DFT results

Q: What does r2SCAN+rVV10 give for the (201) surface of Ag8Cd3Ge4TaTe12Se4 [Cm]?
A: The surface energy γ is 0.36 J m⁻².

Task: estimate the DFT-r2SCAN result for DyRhCu [Imma].
Answer: V/N 16.8 Å^3/atom

Task: estimate the r2SCAN+rVV10 result for tetragonal La2InBi4 [P-4m2].
Answer: bulk modulus B 50 GPa

Task: estimate the DFT-r2SCAN result for orthorhombic Ti13In3 [Amm2].
Answer: equilibrium crystal shape (ECS) elongation 1.03, equilibrium crystal shape (ECS) flatness 1.02, relative area of the most exposed facet family in the Wulff construction 36 %, area-weighted mean surface energy from the Wulff construction 1.617 J m⁻², 5 nm particle formation energy 0.140 eV atom⁻¹ and equilibrium morphology sphericity 0.94

Q: What does r2SCAN+U give for the point defect Vac_O^0 in tetragonal Li2VSiO5 [P4/nmm] (μ_O at the O-rich limit)?
A: The formation enthalpy is 4.83 eV.

Task: estimate the RPBE result for the (10-10) surface of MnAl6Si2 [P-62m].
Answer: H adsorption energy (RPBE) -0.29 eV

Q: What does DFT-r2SCAN give for cubic MoGe [P2_13]?
A: The crystal density is 9.11 g/cm³, the energy relative to the most stable decomposition products is 73 meV per atom, the cohesive energy is 4.82 eV atom⁻¹ and the DOS(EF) is 0.67 per eV per atom.

Q: What does DFT-HSE06 give for monoclinic La7LuCu16O32 [C2]?
A: The V/N is 11.8 Å^3/atom.

Task: estimate the r2SCAN+rVV10 result for rhombohedral Tm2GeI2 [R-3m].
Answer: crystal density 7.10 g/cm³ and energy relative to the most stable decomposition products -59 meV per atom

Task: estimate the DFT-r2SCAN result for the (111) surface of TiNiRh2 [P4/mmm].
Answer: WF 4.73 eV

Q: What does the study of doping limits (r2SCAN, against HSE06's band edges) give for CuPt-ordered Ga0.5Al0.5As [R3m]?
A: The depth of the n-type pinning level below the bottom of the conduction band is -0.34 eV and the p-type Fermi-level pinning energy above the valence-band maximum is -0.52 eV.

Task: estimate the DFT-r2SCAN result for tetragonal Ir3Ge [I4/mcm].
Answer: equilibrium crystal shape (ECS) elongation 1, equilibrium crystal shape (ECS) flatness 1.02, relative area of the most exposed facet family in the Wulff construction 49 %, area-weighted mean surface energy from the Wulff construction 2.237 J m⁻², 5 nm particle formation energy 0.153 eV atom⁻¹ and equilibrium morphology sphericity 0.96

Q: What does DFT-r2SCAN give for monoclinic Ce2PbC2 [C2/c]?
A: The G-modulus is 22 GPa and the Young's modulus (Y) is 59 GPa.

Q: What does the study of adsorption in HSE06 (starting from r2SCAN's structures) give for the (01-18) rhombohedral Hf4C3N surface [R-3m]?
A: The HSE06 ΔE_ads(H) is -0.35 eV.

Task: estimate the DFT-r2SCAN result for rhombohedral CaCdO2 [R-3m].
Answer: bulk modulus B 131 GPa

Task: estimate the DFT-r2SCAN result for orthorhombic Fe5CoGa2 [Pbam].
Answer: maximum magnetic moment on an individual atom 2.72 μB, saturation magnetization 1.72 T, magnitude of the spin polarization at the Fermi level 1 % and FM stabilisation energy against the most favourable competing order 135 meV per magnetic atom

Q: What does r2SCAN, against HSE06's band edges give for Ir on In's site in InGa3N4 [Cm]?
A: The donor ionization energy ΔED from the conduction band edge is 0.18 eV and the energy separation between the deepest defect level and the nearest band edge is 0.89 eV.

Task: estimate the DFT-r2SCAN result for Rh3Pt [I4/mmm].
Answer: net magnetic moment μ 0.00 μ_B/atom

Q: What does DFT (LDA) give for orthorhombic Zr4Ni3Ir [Pmm2]?
A: The formation energy from the elements is -0.58 eV atom⁻¹.

Q: What does DFT-r2SCAN give for Mo6Co7 [R-3m]?
A: The minimum site-exchange energy of two unlike atoms is 0.65 eV.

Q: What does DFT-HSE06 give for rhombohedral Mg2ScSbO6 [R3]?
A: The theoretical minimum direct energy gap is 5.75 eV.

Q: What does DFT-r2SCAN give for hexagonal TiGe2 [P6_222]?
A: The formation energy from the elements is -0.38 eV atom⁻¹.

Q: What does DFT-r2SCAN give for Ti3PtN [Cmcm]?
A: The bulk modulus B is 204 GPa.

Task: estimate the r2SCAN+D4 result for 1T-PtSe2 [P-3m1].
Answer: crystal density 9.06 g/cm³, energy relative to the most stable decomposition products -108 meV per atom and DOS(EF) 0.03 per eV per atom
Measurements on it find a density of 9.53 g/cm³.